Calculated properties

- ScSr2As2 [Ibam]: hybrid DFT (HSE06) theoretical minimum direct energy gap 0.47 eV
- PuScCl5 [C2/c]: r2SCAN+rVV10 theoretical minimum direct energy gap 0.22 eV, theoretical electronic band gap Eg with SOC included 0.10 eV
- BiAuOS [C2/m]: hybrid DFT (HSE06) theoretical minimum direct energy gap 0.82 eV, theoretical electronic band gap Eg with SOC included 0.00 eV
- C-type chromium metaphosphate [Cc]: hybrid DFT (HSE06) theoretical minimum direct energy gap 5.21 eV
- HfTeS4 [P2/m]: hybrid DFT (HSE06) theoretical minimum direct energy gap 1.61 eV, theoretical electronic band gap Eg with SOC included 1.47 eV, theoretical lowest direct bandgap including spin-orbit interaction 1.51 eV
- CeRb3F6 [P21/c]: r2SCAN+U theoretical minimum direct energy gap 2.22 eV
- C24H46Cl2P2Pd [P-1]: r2SCAN+rVV10 theoretical minimum direct energy gap 2.98 eV
- PbS [Pnma]: hybrid DFT (HSE06) theoretical minimum direct energy gap 1.75 eV, theoretical electronic band gap Eg with SOC included 1.32 eV, theoretical lowest direct bandgap including spin-orbit interaction 1.32 eV [observed: PbS (rock salt): band gap 0.4 eV (end member of PbS-SrS alloy series); PbS (rocksalt, Fm-3m): smallest direct gap 0.41 eV (300 K, direct)]
- C7H11N3O2S [P-1]: hybrid DFT (HSE06) theoretical minimum direct energy gap 4.33 eV, theoretical electronic band gap Eg with SOC included 4.31 eV
- MoMg3O6 [R3]: hybrid DFT (HSE06) theoretical minimum direct energy gap 4.02 eV, theoretical electronic band gap Eg with SOC included 3.82 eV
- PdZnMgO4 [Imma]: GW (G0W0 from r2SCAN) theoretical minimum direct energy gap 2.49 eV, QP renormalization factor Z_VBM 0.73, quasi-particle pole strength at the conduction band bottom 0.76, theoretical electronic band gap Eg with SOC included 2.50 eV, theoretical lowest direct bandgap including spin-orbit interaction 2.50 eV
- TmSeO3Cl [Pnma]: hybrid DFT (HSE06) (remark: 4f levels left out) theoretical minimum direct energy gap 6.09 eV
- Na2K3RbCl6 [C2/m]: hybrid DFT (HSE06) theoretical minimum direct energy gap 6.38 eV, theoretical electronic band gap Eg with SOC included 6.34 eV
- AcS2 [P21/c]: hybrid DFT (HSE06) theoretical minimum direct energy gap 2.24 eV, theoretical electronic band gap Eg with SOC included 1.72 eV, theoretical lowest direct bandgap including spin-orbit interaction 2.22 eV
- strontium zirconate [Imma]: hybrid DFT (HSE06) theoretical minimum direct energy gap 5.28 eV, theoretical electronic band gap Eg with SOC included 5.12 eV
- KNa3MoO5 [C2/m]: hybrid DFT (HSE06) theoretical minimum direct energy gap 4.51 eV, theoretical electronic band gap Eg with SOC included 4.50 eV
- Tl2CeBr2Cl4 [C2/m]: hybrid DFT (HSE06) theoretical minimum direct energy gap 2.57 eV, theoretical electronic band gap Eg with SOC included 2.38 eV, theoretical lowest direct bandgap including spin-orbit interaction 2.41 eV
- MgGe4V2O12 [P1]: hybrid DFT (HSE06) theoretical minimum direct energy gap 3.32 eV
- KGeTe3 [P-1]: r2SCAN+rVV10 theoretical minimum direct energy gap 0.97 eV, theoretical electronic band gap Eg with SOC included 0.85 eV
- ScCuCaTe3 [Cmcm]: hybrid DFT (HSE06) theoretical minimum direct energy gap 1.14 eV, theoretical electronic band gap Eg with SOC included 0.60 eV, theoretical lowest direct bandgap including spin-orbit interaction 0.91 eV
- Sr4SeS3 [C2/m]: GW (G0W0 from r2SCAN) theoretical minimum direct energy gap 4.58 eV, QP renormalization factor Z_VBM 0.79, quasi-particle pole strength at the conduction band bottom 0.82, theoretical electronic band gap Eg with SOC included 4.15 eV, theoretical lowest direct bandgap including spin-orbit interaction 4.53 eV
- CsLiUS3 [Cmcm]: hybrid DFT (HSE06) theoretical minimum direct energy gap 2.73 eV
- Ba2MoO5 [Pna21]: GW (G0W0 from r2SCAN) theoretical minimum direct energy gap 4.61 eV, QP renormalization factor Z_VBM 0.74, quasi-particle pole strength at the conduction band bottom 0.79, theoretical electronic band gap Eg with SOC included 4.61 eV, theoretical lowest direct bandgap including spin-orbit interaction 4.61 eV
- K2SbO6P [Pnma]: hybrid DFT (HSE06) theoretical minimum direct energy gap 4.62 eV, theoretical electronic band gap Eg with SOC included 4.62 eV, theoretical lowest direct bandgap including spin-orbit interaction 4.62 eV